Sr₃Cu₂Ge₃ (Cmcm), (110) surface plane, d_slab = 7.9 Å by HSE06 (remark: doubtful: it includes the strain energy of another functional's geometry) -> specific surface energy 0.9 J m⁻²
rhombohedral perovskite LaAlO₃, beryllium at the aluminum position, 1 in every 8 substituted by r2SCAN -> lattice parameter along the a axis 5.357 angstrom, lattice parameter c 13.06 angstrom, average distance from the dopant site to its 6 nearest neighbors 1.896 angstrom, change in cell volume per atom -0.769 %
Fe6Al2B (P-62m), neutral Al-on-Fe antisite (13-fold site), 27-atom cell, from the pure elements by MACE-MPA-0 (machine-learned potential) -> defect formation energy 0.0 eV
Zn₂C₂P₃N (Cc) by r2SCAN -> mean atomic volume 20 Å³/atom
Ta₅Sn, (010) thin film, film thickness ~14 Å, {110}-oriented with respect to the parent cubic axes by PBEsol -> WF 5.0 eV
RbInW2O8 (P-3m1), Ta substituting for W, 1 in 6 by PBEsol -> total magnetic moment per cell 1 Bohr magnetons, largest local magnetic moment (spin contribution) 0.441 Bohr magnetons
Mg₂In₅Bi (Pbam), neutral vacancy on the indium sublattice (site 1 of 3), supercell of 32 atoms by r2SCAN -> electronic density of states near the Fermi level (within about 0.4 eV) 0.428 states/eV per atom
CaPd₂Ga₃ (P6/mmm), yttrium at the calcium position, 1 in every 6 substituted by rev-vdW-DF2 (remark: doubtful: it includes the strain energy of another functional's geometry) -> ΔE_sub -0.6 eV
CaAl2Si2-type BaMg₂As₂, (112̄0) surface plane, d_slab = 13.4 Å by r2SCAN+rVV10 -> specific surface energy 0.9 J m⁻²
hcp Ag (P6₃/mmc), substitutional hafnium, 1 in every 36 substituted by r2SCAN -> electronic density of states near the Fermi level (within about 0.4 eV) 0.308 states/eV per atom
NaOsO₃ (Pnma), (100) surface plane, d_slab = 5.4 Å by r2SCAN -> specific surface energy 1.2 J m⁻²
ordered Si₀.₅Ge₀.₅ (Pmma), (001) surface plane, H-passivated thin film, t = 16.6 Å by HSEsol+SOC -> E_vac − E_CBM 3.5 eV